DFT results

Task: estimate the GLLB-SC result for Li<sub>2</sub>O (#225).
Answer: hole effective mass (harmonic mean over directions) 2.425 m_e

Task: estimate the RPBE result for HfSiC<sub>2</sub> (#156).
Answer: hole effective mass (harmonic mean over directions) 1.358 m_e

Task: estimate the GLLB-SC result for ordered CdS<sub>0.75</sub>Se<sub>0.25</sub> (#156).
Answer: hole effective mass (harmonic mean over directions) 0.422 m_e

Q: What does DFT-r2SCAN give for ordered Sn<sub>0.5</sub>Si<sub>0.5</sub>O<sub>2</sub> (#9) ([010] axis strained uniaxially by +1.2%) (remark: doubtful)?
A: The hole effective mass (harmonic mean over directions) is 3.736 m_e.

Task: estimate the DFT-PBE result for CaSrTi<sub>2</sub>O<sub>6</sub> (#99) (biaxially strained by -3% in the (001) plane).
Answer: hole effective mass (harmonic mean over directions) 1.488 m_e and mean in-plane stress (negative in compression) -2.072 GPa

Q: What does DFT-PBEsol give for In<sub>5</sub>Al<sub>2</sub>PAs<sub>6</sub> (#44) (biaxially strained by -1% in the (001) plane) (remark: doubtful: the gap is so narrow that the bands may be inverted)?
A: The hole effective mass (harmonic mean over directions) is 0.060 m_e.

Q: What does LAK give for HfGeSi<sub>2</sub>O<sub>8</sub> (#71)?
A: The hole effective mass (harmonic mean over directions) is 1.562 m_e, the Voigt–Reuss–Hill shear modulus is 143.8 GPa, the isotropic Young's modulus in the Voigt–Reuss–Hill (VRH) scheme is 365.5 GPa, the polycrystalline Poisson's ratio ν (Hill average) is 0.271 and the longitudinal acoustic velocity (polycrystalline average) is 8.487 km s⁻¹.

Task: estimate the revPBE result for TiO<sub>2</sub> (#225) (lattice fixed to that of ZrO<sub>2</sub>).
Answer: hole effective mass (harmonic mean over directions) 0.582 m_e
Experiment gives unstrained TiO2 (anatase, I41/amd) a hole mass of 0.8 m_e.

Task: estimate the DFT-PBEsol result for BaPbZr<sub>2</sub>O<sub>6</sub> (#225) (remark: doubtful).
Answer: hole effective mass (harmonic mean over directions) 1.472 m_e

Task: estimate the DFT-PBEsol result for KBiHf2O6 (P4/mmm) (remark: doubtful).
Answer: hole effective mass (harmonic mean over directions) 1.682 m_e

Q: What does DFT-r2SCAN give for BrF<sub>3</sub> (#36) ([001] axis strained uniaxially by +2%)?
A: The hole effective mass (harmonic mean over directions) is 1.853 m_e.

Task: estimate the DFT-r2SCAN result for La<sub>3</sub>YO<sub>6</sub> (#6) (-1.5% biaxial (001) strain at constant perpendicular cell length) (remark: doubtful).
Answer: hole effective mass (harmonic mean over directions) 1.603 m_e

Q: What does DFT-PBEsol give for Ta3NbO10 (Cm) (-0.75% biaxial strain in the (100) plane) (remark: doubtful)?
A: The hole effective mass (harmonic mean over directions) is 2.011 m_e.

Task: estimate the DFT-PBE result for ordered Mg<sub>0.2</sub>Zn<sub>0.8</sub>O (#160) (biaxially strained by +1.5% in the (0001) plane).
Answer: hole effective mass (harmonic mean over directions) 0.541 m_e, energy relative to the unstrained structure 3.958 meV per atom and mean in-plane stress (negative in compression) 3.492 GPa

Task: estimate the optB88-vdW result for Ga<sub>3</sub>Al<sub>3</sub>NAs<sub>5</sub> (#25) (biaxially strained by -1.6% in the (001) plane).
Answer: hole effective mass (harmonic mean over directions) 0.134 m_e

Q: What does DFT-PBE give for Fe<sub>3</sub>AlO<sub>6</sub> (#146)?
A: The hole effective mass (harmonic mean over directions) is 1.342 m_e and the largest atomic spin magnetic moment is 3.773 μ_B.

Task: estimate the PBE+D3 result for inverse spinel Mg2SnO4 (Imma) (+3% shear strain between [010] and [001]) (remark: doubtful).
Answer: hole effective mass (harmonic mean over directions) 2.357 m_e

Task: estimate the DFT (LDA) result for WMoS3Se (P3m1) (+3% uniaxial strain along [1-100]).
Answer: hole effective mass (harmonic mean over directions) 0.727 m_e

Task: estimate the PBE+D3(BJ) result for CdZnP<sub>2</sub>S<sub>6</sub> (#5) (biaxially strained by -1% in the (001) plane).
Answer: hole effective mass (harmonic mean over directions) 0.813 m_e, energy relative to the unstrained structure 2.035 meV per atom and mean in-plane stress (negative in compression) -1.456 GPa

Task: estimate the DFT-PBEsol result for wadsleyite (Mg<sub>2</sub>SiO<sub>4</sub>) ([001] axis strained uniaxially by -0.5%) (remark: doubtful).
Answer: hole effective mass (harmonic mean over directions) 2.286 m_e

Q: What does revPBE+D3(BJ) give for Ga<sub>4</sub>NP<sub>3</sub> (#115) (under +6.75% shear between [100] and [001])?
A: The hole effective mass (harmonic mean over directions) is 0.196 m_e, the energy relative to the unstrained structure is 17.51 meV per atom and the shear stress component is 4.634 GPa.

Q: What does SCAN give for KScSn<sub>2</sub>O<sub>6</sub> (#123)?
A: The hole effective mass (harmonic mean over directions) is 1.505 m_e.

Q: What does DFT-PBEsol give for Pb3S2Se (I4/mmm) (+2.4% biaxial strain in the (001) plane)?
A: The hole effective mass (harmonic mean over directions) is 0.156 m_e.

Q: What does GFN1-xTB (tight binding) give for W<sub>2</sub>MoS<sub>4</sub>Se<sub>2</sub> (#156) (ε = +2% along [0001], all other strain components zero)?
A: The hole effective mass (harmonic mean over directions) is 0.908 m_e, the energy relative to the unstrained structure is 1.475 meV per atom and the uniaxial stress σ (positive in tension) is 1.263 GPa.